{"formula": "BP:C (F-43m, N_C = 6.7×10²⁰ cm⁻³, 1.56% of B sites)", "case": "without spin-orbit coupling, periodic arrangement of neutral dopant atoms, undoped bulk r2SCAN cell dimensions", "xc": "TASK on r2SCAN geometries", "remark": "the same calculation in HSE06 missed its lab check; the Fermi level is uncertain", "Fermi energy measured from the top of the valence band [eV]": 1.558}
{"formula": "GaP (F-43m) with Te on 3.12% of the P sites (7.7×10²⁰ cm⁻³)", "case": "periodic array of neutral dopants, at the undoped r2SCAN lattice, no spin-orbit coupling", "xc": "TASK on r2SCAN geometries", "remark": "the same calculation in HSE06 missed its lab check; the sampled k-points may miss some valleys", "Fermi energy measured from the top of the valence band [eV]": 2.541, "m*_opt (electrons) [m_0]": 0.398, "unscreened plasma frequency [eV]": 1.63}